Simulation summary

crystal	space group	system	method	result
Hf2RuNi	P4/mmm	biaxial ε∥ = +2%, (001) plane	DFT-PBEsol	strain normal to the (001) plane -2.101 %
Ir4Ni4Ge3Si5	Pm	shear strain of +1.8% between the [100] and [001] directions	DFT-PBEsol	density of states within about 0.4 eV of the Fermi level 0.336 states/eV per atom; energy relative to the unstrained cell 1.582 meV/atom; shear stress 2.130 GPa